Computed values

At the RPBE at r2SCAN's lattice level, the B_Si–Fᵢ complex in diamond cubic Si (Fd3̄m, cubic) (charge 0, C1 but nearly Cs symmetry) shows a F–Si separation averaged over 2 neighbours of the defect's fluorine atom (64-site supercell, single-k-point sampling) of 1.783 Å and a B–Si separation averaged over 2 neighbours of the defect's boron atom (64-site supercell, single-k-point sampling) of 2.043 Å. According to RPBE at r2SCAN's lattice, F on C's site next to a vacancy of Si in 4H-SiC (P63mc) (4H polytype, charge -1, Cs symmetry) has a mean F–Si distance (defect F to 2 Si neighbours) of 1.953 Å.